DFT-r2SCAN gives a P substitutional on N ($\mathrm{P_{N}}$) in 2H-AlN (charge state +4) (remark: such values missed their lab check, which had only other elements; metastable, as the same atoms form a lower defect; an unsure alignment) an initial-state chemical shift of the aluminum 2p binding energy for one atom 4.4 Å from the centre of the defect, referenced to the perfect lattice of 2.18 eV.